{"compound": "trigonal SiGe₅C₆", "space_group": "P31m", "system": "B_C center (site 2 of 3), 1 in 18", "method": "LDA", "remark": "doubtful: it includes the strain energy of another functional's geometry", "ΔE_sub [eV]": 0.76}
{"compound": "rock-salt HfN", "space_group": "Fm-3m", "system": "C substituting for N, 1 in 16", "method": "PBE", "ΔE_sub [eV]": 0.93}
{"compound": "trigonal Cd₃SSeTe", "space_group": "P3m1", "system": "Sb_Te center, 1 in 4", "method": "SevenNet-0 (machine-learned potential)", "ΔE_sub [eV]": 0.90}
{"compound": "rhombohedral Ga₃Al₄P₇", "space_group": "R3m", "system": "Pb_Ga center (site 3 of 3), 1 in 9", "method": "SevenNet-l3i5 (machine-learned potential)", "ΔE_sub [eV]": 1.51}
{"compound": "monoclinic Al₃B₅N₈", "space_group": "Cm", "system": "Zn_Al center (site 1 of 3), 1 in 6", "method": "r2SCAN", "remark": "doubtful", "ΔE_sub [eV]": 4.39}
{"compound": "orthorhombic In₃GaP₄", "space_group": "Amm2", "system": "Se_P center (next to 2 Ga and 2 In), under +2.25% of biaxial strain in the (001) plane, 1 in 16", "method": "r²SCAN+rVV10", "remark": "doubtful: it includes the strain energy of another functional's geometry", "ΔE_sub [eV]": 0.24}
{"compound": "trigonal SrGaAl₂Si", "space_group": "P3̄m1", "system": "Au_Ga center, 1 in 8", "method": "MACE-MPA-0 (machine-learned potential)", "ΔE_sub [eV]": -0.70}
{"compound": "cubic Zr₄Co₇Ge₆", "space_group": "Im3̄m", "system": "Ta_Zr center, 1 in 8", "method": "PBE", "ΔE_sub [eV]": 1.39}
{"compound": "cubic Al₄SbAs₃", "space_group": "P4̄3m", "system": "Se_Sb center, 1 in 4", "method": "LDA", "remark": "doubtful: it includes the strain energy of another functional's geometry", "ΔE_sub [eV]": -0.45}
{"compound": "tetragonal Sn₂Ge₅Si", "space_group": "I4̄", "system": "B_Si center, 1 in 4", "method": "PBEsol", "remark": "doubtful", "ΔE_sub [eV]": 0.86}
{"compound": "tetragonal SrCaTi₂O₆", "space_group": "I4̄2m", "system": "La_Sr center, 1 in 4", "method": "PBE", "ΔE_sub [eV]": -1.08}
{"compound": "pyrargyrite Ag₃SbS₃", "space_group": "R3c", "system": "Pb_Sb center, 1 in 4", "method": "PBEsol", "ΔE_sub [eV]": 0.05}
{"compound": "NiCuAl3", "space_group": "P3m1", "system": "Fe substituting for Ni (site 3 of 3), 1 in 9", "method": "PBE", "remark": "doubtful", "ΔE_sub [eV]": 0.41}
{"compound": "rhombohedral HfTi₃N₄", "space_group": "R3̄m", "system": "C_N center (next to 3 Hf and 3 Ti), 1 in 16", "method": "PBEsol", "ΔE_sub [eV]": 1.82}
{"compound": "trigonal InGa₃Te₂Se₂", "space_group": "P3m1", "system": "Pb_Ga center (next to 1 Ga and 3 Te), 1 in 12", "method": "LDA", "remark": "doubtful: it includes the strain energy of another functional's geometry", "ΔE_sub [eV]": 1.42}
{"compound": "pyrite-type NiS₂", "system": "Cl_S center, 1 in 16", "method": "MACE-MPA-0 (machine-learned potential)", "ΔE_sub [eV]": 0.09}
{"compound": "CsCl-type TiOs", "system": "Pt_Os center, 1 in 16", "method": "PBEsol", "ΔE_sub [eV]": 0.03}
{"compound": "triclinic Si", "space_group": "P1̄", "system": "P_Si center (site 2 of 4), 1 in 32", "method": "SCAN", "remark": "doubtful: it includes the strain energy of another functional's geometry", "ΔE_sub [eV]": 0.59}
{"compound": "YGe2NbO8", "space_group": "I-4", "system": "Si substituting for Ge (site 1 of 2), 1 in 4", "method": "PBEsol", "ΔE_sub [eV]": -2.91}
{"compound": "rhombohedral InGa₂AlO₆", "space_group": "R3", "system": "Ti_In center, 1 in 4", "method": "PBE", "remark": "doubtful: it includes the strain energy of another functional's geometry", "ΔE_sub [eV]": -2.64}
{"compound": "Ge7Si3", "space_group": "Cm", "system": "As substituting for Ge (site 1 of 7), 1 in 21", "method": "revPBE", "remark": "doubtful: it includes the strain energy of another functional's geometry", "ΔE_sub [eV]": 0.52}
{"compound": "orthorhombic WMoN₂", "space_group": "Pmc2₁", "system": "Nb_Mo center, 1 in 8", "method": "PBEsol", "ΔE_sub [eV]": -1.22}
{"compound": "4H-SnS₂", "system": "O_S center (site 2 of 2), 1 in 16", "method": "MACE-MPA-0+D3(BJ) (machine-learned potential)", "ΔE_sub [eV]": -1.14}
{"compound": "tetragonal Ta₂W", "space_group": "P4/mmm", "system": "Hf_Ta center (next to 8 Ta), 1 in 16", "method": "r2SCAN", "ΔE_sub [eV]": 0.40}